Simulation summary

We ran r2SCAN+rVV10 on Ru on Ge's site in Ge4SeS3 in P-1 (an ordered alloy, on the 2i site with 3 S neighbours at a mean 2.44 Å) and found that its distance from the Ru atom to its nearest neighbour, S (charge 0) is 2.37 Å, its displacement of the Ru atom from the lattice site (charge 0) is 0.91 Å, its distance from the Ru atom to its nearest neighbour, S (charge -1) is 2.36 Å and its displacement of the Ru atom from the lattice site (charge -1) is 0.92 Å.